First-principles data

Calculations on monoclinic calcium tin sulfide (CaSnS₂) [P2₁/c, No. 14] with DFT (r2SCAN) yield a Sn 5s orbital occupancy per atom of 1.8, a centre of gravity of the occupied Sn 5s states with respect to the top of the valence band of -5.88 eV, a Sn 5p orbital occupancy per atom of 1.9, a S 3p orbital occupancy per atom of 5.0 and a centre of gravity of the occupied S 3p states with respect to the top of the valence band of -3.37 eV.

With DFT (r2SCAN), we obtain for monoclinic IrAsP [P2₁/c, No. 14] an Ir 5d orbital occupancy per atom of 7.8, a centre of gravity of the occupied Ir 5d states with respect to the top of the valence band of -3.55 eV, an As 4s orbital occupancy per atom of 1.6, a centre of gravity of the occupied As 4s states with respect to the top of the valence band of -11.54 eV, an As 4p orbital occupancy per atom of 3.3 and a centre of gravity of the occupied As 4p states with respect to the top of the valence band of -4.16 eV.

With DFT (r2SCAN), we obtain for ScPd6In [P4/mmm] a Sc 3d orbital occupancy per atom of 1.7, a centroid of the occupied Sc 3d PDOS (E_F = 0) of -2.42 eV, a Pd 4d orbital occupancy per atom of 9.3, a centroid of the occupied Pd 4d PDOS (E_F = 0) of -2.57 eV, an In 5s orbital occupancy per atom of 1.2 and a centroid of the occupied In 5s PDOS (E_F = 0) of -5.53 eV.

Calculations on tetragonal La-Ni-Au-Sn compound LaNiAuSn₂ [P4/nmm, No. 129] with DFT (r2SCAN) yield an Au 5d orbital occupancy per atom of 9.6, a centroid of the occupied Au 5d PDOS (E_F = 0) of -4.89 eV, a Sn 5s orbital occupancy per atom of 1.4, a centroid of the occupied Sn 5s PDOS (E_F = 0) of -7.75 eV, a Sn 5p orbital occupancy per atom of 2.9 and a centroid of the occupied Sn 5p PDOS (E_F = 0) of -3.01 eV.

Calculations on orthorhombic Ta-Mo compound TaMo₇ [Cmmm, No. 65] with DFT (r2SCAN) yield a Ta 5d orbital occupancy per atom of 3.9, a centroid of the occupied Ta 5d PDOS (E_F = 0) of -2.66 eV, a Mo 4d orbital occupancy per atom of 5.2 and a centroid of the occupied Mo 4d PDOS (E_F = 0) of -2.80 eV.

Calculations on FrK4Br5 [Immm] with r2SCAN+rVV10 yield a K 3p orbital occupancy per atom of 6.0, a centre of gravity of the occupied K 3p states with respect to the top of the valence band of -11.75 eV, a Br 4p orbital occupancy per atom of 5.8 and a centre of gravity of the occupied Br 4p states with respect to the top of the valence band of -0.63 eV.

With DFT (r2SCAN), we obtain for hexagonal Ta₂GeC [P6₃/mmc, No. 194] a C 2p orbital occupancy per atom of 3.3 and a centroid of the occupied C 2p PDOS (E_F = 0) of -5.21 eV.

With r2SCAN+U+rVV10, we obtain for monoclinic Fe(NH₃)₂C₂O₄ [C2/c, No. 15] a N 2p orbital occupancy per atom of 4.4, a centre of gravity of the occupied N 2p states with respect to the top of the valence band of -6.29 eV, a H 1s orbital occupancy per atom of 0.4 and a centre of gravity of the occupied H 1s states with respect to the top of the valence band of -7.68 eV.

With DFT (r2SCAN), we obtain for monoclinic Rb₂Mg₂TeO₆ [C2/m, No. 12] an O 2p orbital occupancy per atom of 5.2 and a centre of gravity of the occupied O 2p states with respect to the top of the valence band of -1.75 eV.

With DFT (r2SCAN), we obtain for TiB [Pnma] a Ti 3d orbital occupancy per atom of 2.8, a centroid of the occupied Ti 3d PDOS (E_F = 0) of -1.78 eV, a B 2p orbital occupancy per atom of 2.7 and a centroid of the occupied B 2p PDOS (E_F = 0) of -3.37 eV.

Calculations on triclinic Ag-Zn-Al compound Ag₃Zn₂Al₂ [P1̄, No. 2] with DFT (r2SCAN) yield an Ag 4d orbital occupancy per atom of 9.8, a centroid of the occupied Ag 4d PDOS (E_F = 0) of -5.50 eV, a Zn 3d orbital occupancy per atom of 10, a centroid of the occupied Zn 3d PDOS (E_F = 0) of -7.86 eV, an Al 3p orbital occupancy per atom of 2.7 and a centroid of the occupied Al 3p PDOS (E_F = 0) of -4.12 eV.

With DFT (r2SCAN), we obtain for tetragonal lanthanum scandium zirconium oxide (La₂ScZrO) [P4/mmm, No. 123] a La 5d orbital occupancy per atom of 2.4, a centroid of the occupied La 5d PDOS (E_F = 0) of -1.34 eV, a La 4f orbital occupancy per atom of 0.2, a centroid of the occupied La 4f PDOS (E_F = 0) of -1.36 eV, a Sc 3d orbital occupancy per atom of 1.5 and a centroid of the occupied Sc 3d PDOS (E_F = 0) of -1.96 eV.

With r2SCAN+rVV10, we obtain for monoclinic potassium bismuth zinc telluride (KBiZnTe₃) [P2₁/m, No. 11] a K 3p orbital occupancy per atom of 6.0, a centre of gravity of the occupied K 3p states with respect to the top of the valence band of -13.88 eV, a Bi 6s orbital occupancy per atom of 2.0, a centre of gravity of the occupied Bi 6s states with respect to the top of the valence band of -10.32 eV, a Bi 6p orbital occupancy per atom of 2.5 and a Zn 3d orbital occupancy per atom of 10.

With DFT (r2SCAN), we obtain for tetragonal Au-Zn-In compound Au₁₄ZnIn [P4/mmm, No. 123] an Au 5d orbital occupancy per atom of 9.8, a centroid of the occupied Au 5d PDOS (E_F = 0) of -4.49 eV, a Zn 3d orbital occupancy per atom of 10, a centroid of the occupied Zn 3d PDOS (E_F = 0) of -7.83 eV, an In 5s orbital occupancy per atom of 1.3 and a centroid of the occupied In 5s PDOS (E_F = 0) of -6.60 eV.

With DFT (r2SCAN), we obtain for tetragonal Ca-Pt-Ga compound Ca₂PtGa₁₀ [I4/mmm, No. 139] a Pt 5d orbital occupancy per atom of 8.9, a centroid of the occupied Pt 5d PDOS (E_F = 0) of -4.15 eV, a Ga 4s orbital occupancy per atom of 1.1, a centroid of the occupied Ga 4s PDOS (E_F = 0) of -6.80 eV, a Ga 4p orbital occupancy per atom of 2.3 and a centroid of the occupied Ga 4p PDOS (E_F = 0) of -3.69 eV.

Calculations on C3H11N11O3 [P-1] with r2SCAN+rVV10 yield a C 2p orbital occupancy per atom of 2.2, a centre of gravity of the occupied C 2p states with respect to the top of the valence band of -5.81 eV, a H 1s orbital occupancy per atom of 0.5, a centre of gravity of the occupied H 1s states with respect to the top of the valence band of -6.58 eV, an O 2p orbital occupancy per atom of 4.3 and a centre of gravity of the occupied O 2p states with respect to the top of the valence band of -3.54 eV.

With DFT (r2SCAN), we obtain for HfZr2RhAu2Al3 [Amm2] an Au 5d orbital occupancy per atom of 9.4, a centroid of the occupied Au 5d PDOS (E_F = 0) of -5.70 eV, an Al 3p orbital occupancy per atom of 2.5 and a centroid of the occupied Al 3p PDOS (E_F = 0) of -3.11 eV.

With r2SCAN+rVV10, we obtain for Li(H2SO4)3(HSO4) [P1] a H 1s orbital occupancy per atom of 0.4, a centre of gravity of the occupied H 1s states with respect to the top of the valence band of -8.33 eV, a S 3p orbital occupancy per atom of 1.3, a centre of gravity of the occupied S 3p states with respect to the top of the valence band of -6.44 eV, an O 2p orbital occupancy per atom of 4.9 and a centre of gravity of the occupied O 2p states with respect to the top of the valence band of -3.07 eV.

With r2SCAN+rVV10, we obtain for hexagonal K-Ba-Bi compound KBaBi [P6₃/mmc, No. 194] a K 3p orbital occupancy per atom of 6.0, a centre of gravity of the occupied K 3p states with respect to the top of the valence band of -15.85 eV, a Ba 5p orbital occupancy per atom of 6.0, a centre of gravity of the occupied Ba 5p states with respect to the top of the valence band of -14.20 eV, a Bi 6s orbital occupancy per atom of 1.8 and a centre of gravity of the occupied Bi 6s states with respect to the top of the valence band of -9.99 eV.

Calculations on TiNi15Zn4 [P4/mmm] with DFT (r2SCAN) yield a Ti 3d orbital occupancy per atom of 3.0, a centroid of the occupied Ti 3d PDOS (E_F = 0) of -2.71 eV, a Ni 3d orbital occupancy per atom of 8.9, a centroid of the occupied Ni 3d PDOS (E_F = 0) of -1.93 eV, a Zn 3d orbital occupancy per atom of 10 and a centroid of the occupied Zn 3d PDOS (E_F = 0) of -7.25 eV.

Calculations on tetragonal lutetium cobalt germanide (LuCo₂Ge₂) [I4/mmm, No. 139] with DFT (r2SCAN) yield a Lu 5d orbital occupancy per atom of 2.3, a centroid of the occupied Lu 5d PDOS (E_F = 0) of -3.36 eV, a Lu 4f orbital occupancy per atom of 14, a centroid of the occupied Lu 4f PDOS (E_F = 0) of -5.19 eV, a Co 3d orbital occupancy per atom of 8.0 and a centroid of the occupied Co 3d PDOS (E_F = 0) of -2.10 eV.

With DFT (r2SCAN), we obtain for orthorhombic Y-Cu-Ga compound Y₃Cu₆Ga₅ [Immm, No. 71] a Ga 4p orbital occupancy per atom of 2.6 and a centroid of the occupied Ga 4p PDOS (E_F = 0) of -2.83 eV.

Calculations on La6Sb2AsTe3 [C2/m] with r2SCAN+rVV10 yield a La 5d orbital occupancy per atom of 2.1, a La 4f orbital occupancy per atom of 0.2, a centroid of the occupied La 4f PDOS (E_F = 0) of -2.11 eV, a Sb 5s orbital occupancy per atom of 1.5, a centroid of the occupied Sb 5s PDOS (E_F = 0) of -9.27 eV and a Sb 5p orbital occupancy per atom of 3.7.

Calculations on stannite Cu2HgGeS4 [I-42m] with DFT (r2SCAN) yield a Cu 3d orbital occupancy per atom of 9.7, a centre of gravity of the occupied Cu 3d states with respect to the top of the valence band of -1.87 eV, a Hg 5d orbital occupancy per atom of 10, a centre of gravity of the occupied Hg 5d states with respect to the top of the valence band of -7.36 eV, a Ge 4s orbital occupancy per atom of 1.3 and a centre of gravity of the occupied Ge 4s states with respect to the top of the valence band of -10.90 eV.

Calculations on monoclinic Ba-In-Ga compound BaIn₁₁Ga [C2/m, No. 12] with DFT (r2SCAN) yield a Ba 5p orbital occupancy per atom of 6.0, a centroid of the occupied Ba 5p PDOS (E_F = 0) of -14.38 eV, an In 5s orbital occupancy per atom of 1.3, a centroid of the occupied In 5s PDOS (E_F = 0) of -4.77 eV, an In 5p orbital occupancy per atom of 1.8 and a centroid of the occupied In 5p PDOS (E_F = 0) of -3.40 eV.

With DFT (r2SCAN), we obtain for BaRhSn [P4/nmm] a Sn 5p orbital occupancy per atom of 3.2 and a centroid of the occupied Sn 5p PDOS (E_F = 0) of -2.62 eV.

With r2SCAN+rVV10, we obtain for triclinic Al₂Si₄O₁₀(O₂) [P1̄, No. 2] an Al 3p orbital occupancy per atom of 0.6, a centre of gravity of the occupied Al 3p states with respect to the top of the valence band of -4.83 eV, a Si 3p orbital occupancy per atom of 0.9, a centre of gravity of the occupied Si 3p states with respect to the top of the valence band of -5.64 eV, an O 2p orbital occupancy per atom of 5.1 and a centre of gravity of the occupied O 2p states with respect to the top of the valence band of -3.77 eV.

Calculations on orthorhombic yttrium nickel boride (YNiB₄) [Cmmm, No. 65] with DFT (r2SCAN) yield an Y 4d orbital occupancy per atom of 2.0, a centroid of the occupied Y 4d PDOS (E_F = 0) of -4.33 eV, a Ni 3d orbital occupancy per atom of 8.6, a centroid of the occupied Ni 3d PDOS (E_F = 0) of -2.82 eV, a B 2p orbital occupancy per atom of 2.5 and a centroid of the occupied B 2p PDOS (E_F = 0) of -4.63 eV.

Calculations on hexagonal niobium aluminum carbide (Nb₄AlC₃) [P6₃/mmc, No. 194] with DFT (r2SCAN) yield a Nb 4d orbital occupancy per atom of 4.0, a centroid of the occupied Nb 4d PDOS (E_F = 0) of -3.98 eV, an Al 3p orbital occupancy per atom of 2.1, a centroid of the occupied Al 3p PDOS (E_F = 0) of -3.24 eV, a C 2p orbital occupancy per atom of 3.2 and a centroid of the occupied C 2p PDOS (E_F = 0) of -4.82 eV.

Calculations on C18H12N4 [P-1] with r2SCAN+rVV10 yield a C 2p orbital occupancy per atom of 2.7, a centre of gravity of the occupied C 2p states with respect to the top of the valence band of -5.07 eV, a H 1s orbital occupancy per atom of 0.7, a centre of gravity of the occupied H 1s states with respect to the top of the valence band of -5.97 eV, a N 2p orbital occupancy per atom of 3.5 and a centre of gravity of the occupied N 2p states with respect to the top of the valence band of -3.78 eV.

With DFT (r2SCAN), we obtain for monoclinic Ca-Ga-Sn compound Ca₂GaSn [P2₁/m, No. 11] a Sn 5p orbital occupancy per atom of 3.6 and a centroid of the occupied Sn 5p PDOS (E_F = 0) of -1.89 eV.

With DFT (r2SCAN), we obtain for orthorhombic Ni₃B (trinickel boride) [Cmcm, No. 63] a Ni 3d orbital occupancy per atom of 8.8, a centroid of the occupied Ni 3d PDOS (E_F = 0) of -2.12 eV, a B 2p orbital occupancy per atom of 2.8 and a centroid of the occupied B 2p PDOS (E_F = 0) of -4.99 eV.